DFT results

r²SCAN+rVV10 run on clean Si(001)-(2×1) surface, band of the Si-H stretch of SiH bonded to two Cl and Ge (one mode per cell) at the reacting site after the step SiH2Cl2(g) → SiHCl2* + H* (at the two atoms of one dimer (bare Ge and bare Ge)), slab model with a cell area of 2.4 nm² (remark: the product may have lower forms) finished: d_avg of the bonds involved in the stretching mode = 1.481 Å, bond-projected interatomic force constant in Cartesian coordinates = 17.0 eV/Å²
rev-vdW-DF2 run on dissociation of adsorbed O₂ into 2 O adatoms on Ir(111) with CH₂CHCH₂ preadsorbed at 2.9 nm⁻², periodic surface cell of 1.03 square nanometres (remark: this method missed its lab check on clean surfaces' barriers; any barrier to entering the layer is left out) finished: ETS − E(gas-phase reactant) = -1.76 eV
ωB97M-V//PBE0-D3(BJ) run on gas-phase reaction SiCl4 + H2O → SiCl3(OH) + HCl (remark: not checked against measurements; the barrier from the reactants' complex may be much higher) finished: ΔH^‡ at 298 K for one step, referenced to isolated reactants = 86.3 kJ mol⁻¹, ΔG‡ (298 K, 1 bar), one step, relative to separated reactants = 126 kJ mol⁻¹, ΔG‡ (500 K, 1 bar), one step, relative to separated reactants = 154 kJ mol⁻¹, ΔG‡ (700 K, 1 bar), one step, relative to separated reactants = 182 kJ mol⁻¹
ωB97M-V without VV10//ωB97X-D3(BJ) run on gaseous Ru(MeCp)H, name: hydrido(methylcyclopentadienyl)ruthenium finished: permanent dipole moment (PDM) = 2.34 D
HSE06 run on an adatom of I on free-standing monolayer 2H-WS2 (remark: not checked against measurements) finished: neutral defect formation energy relative to bulk I = 0.90 eV
HSE06 (relaxed in HSE06) run on amorphous InGaZnO₄ with one O atom replaced by F, at an O site originally bonded to Ga at 1.93 Å, Zn at 1.95 Å, Ga at 1.97 Å, Fermi level at the conduction band minimum, against ½F2 and ½O2 (remark: a learned potential made the glass; not checked against measurements; one site in one model; includes a lasting rearrangement of the glass) finished: E_form, charge state -1 = 0.30 eV
r²SCAN run on a-In–Ga–Zn–O with cation ratio In:Ga:Zn = 1:3:2, O atom (bonded to 3 Ga at 1.84 to 2.08 Å), defect-free, melt-quenched sample 7 (remark: such values missed their lab check; a learned potential made the glass) finished: ¹⁷O C_Q = 5.10 MHz, asymmetry parameter of the nuclear quadrupole interaction = 0.39
r²SCAN on r²SCAN+rVV10 geometries run on a free-standing (100) film of 7 cation layers cut from polar orthorhombic (Pca21) ZrO2, polar axis c, bare (remark: not checked against measurements) finished: surface energy (mean of both faces) = 1.5 J m-2, energy measured from that of the bulk P21/c monoclinic structure = 396.1 meV per cation, energy of the parent bulk crystal relative to the bulk monoclinic (P21/c) phase = 50.0 meV per cation, vacuum-level difference ΔE_vac between the two sides (absolute value) = 0.01 eV
PBE0-D3(BJ)//ωB97X-D3(BJ) run on gas-phase ion-pair formation e⁻ + Rh(acac)(C2H4)2 → Rh(acac)(C2H4)⁻ + C2H4⁺ + e⁻, acac: acetylacetonato (remark: not checked against measurements) finished: Eth (thermochemical, 0 K) = 10.96 eV
DD-r²SCAN run on monoclinic HfO2 (P21/c), As on O's site, on the O site with 3 Hf neighbours at a mean 2.08 Å, net spin 0 μB at charge +5 and 1 μB at charge +4, in a metastable form at charge +4 (remark: it has rearranged away from the named sites; one charge is never the lowest (negative U)) finished: mass-weighted displacement ΔQ between charge states +5 and +4 = 6.49 amu^½ Å, max. atomic displacement, +5/+4 = 0.50 Å
optB88-vdW//rev-vdW-DF2 run on the reaction CNH* → CN* + H* on Si-terminated TaSi2(10-12) (remark: not checked against measurements; the surface itself rearranges) finished: energy of reaction with all species adsorbed separately = 0.22 eV
scalar-relativistic ωB97M-V run on isolated neutral H–Bi atom pair, head-on impact, CM-frame energies, lowest electronic state obtained (remark: not checked against measurements; lacks spin-orbit coupling, which matters here) finished: apsis of the collision at 1 eV = 1.277 Å, apsis of the collision at 3 eV = 1.194 Å, apsis of the collision at 10 eV = 1.026 Å, apsis of the collision at 30 eV = 0.815 Å, apsis of the collision at 100 eV = 0.574 Å